magnesium metagermanate (MgGeO$_{3}$) in C2/m, +2% biaxial strain in the (001) plane; DFT-PBEsol (remark: doubtful); energy relative to the unstrained cell 6.694 meV/atom
K$_{2}$Zn$_{6}$O$_{7}$ in P4$_{2}$/mnm, -1.6% biaxial strain in the (001) plane; MACE-MPA-0 (machine-learned potential); energy relative to the unstrained cell 2.797 meV/atom; mean in-plane stress, positive in tension -2.048 GPa
rock salt calcium telluride, -1% uniaxial strain along [001]; DFT-PBEsol; energy relative to the unstrained cell 0.963 meV/atom; uniaxial stress, positive in tension -0.961 GPa
Hf3ZrTi2N6 in Pm, +1.5% biaxial strain in the (001) plane; PET-OMAD-S (machine-learned potential); energy relative to the unstrained cell 5.770 meV/atom; mean in-plane stress, positive in tension 5.631 GPa
hexagonal lanthanum oxysulfide in P$\bar{3}$m1, +1.2% biaxial strain in the (11-20) plane; optB88-vdW; energy relative to the unstrained cell 2.809 meV/atom; mean in-plane stress, positive in tension 1.952 GPa
Bi$_{2}$Sb$_{4}$Te$_{9}$, atomically thin sheet, -1% biaxial strain in its plane; PET-MAD-S 1.6+D3(BJ) (machine-learned potential); energy relative to the unstrained cell 1.290 meV/atom; mean in-plane stress, positive in tension -0.672 N/m
ScMn$_{4}$Al$_{8}$ in I4/mmm, +1.5% uniaxial strain along [100], other dimensions held; MACE-MPA-0 (machine-learned potential); energy relative to the unstrained cell 2.395 meV/atom; uniaxial stress, positive in tension 3.422 GPa
SnGeSi$_{2}$O$_{8}$ in P1, +0.8% uniaxial strain along [001]; rigid-ion Morse (force field); energy relative to the unstrained cell 0.489 meV/atom; uniaxial stress, positive in tension 1.090 GPa
Cd$_{2}$Hg$_{2}$STe$_{3}$ in Pm, +2.4% biaxial strain in the (100) plane; DFT-PBEsol; energy relative to the unstrained cell 4.247 meV/atom; mean in-plane stress, positive in tension 0.836 GPa
NbW$_{2}$Mo$_{3}$ in C2/m, -0.8% biaxial strain in the (001) plane; PET-MAD-S 1.6 (machine-learned potential); energy relative to the unstrained cell 2.262 meV/atom; mean in-plane stress, positive in tension -2.819 GPa
SnSb$_{2}$Se$_{2}$Te$_{2}$ in R3m, +3% uniaxial strain along [1-100]; rev-vdW-DF2; energy relative to the unstrained cell 4.082 meV/atom; uniaxial stress, positive in tension 1.481 GPa
Pt$_{4}$GeSi$_{3}$ in Pmc2$_{1}$, +1% uniaxial strain along [010]; PET-OMAD-S (machine-learned potential); energy relative to the unstrained cell 0.753 meV/atom; uniaxial stress, positive in tension 1.636 GPa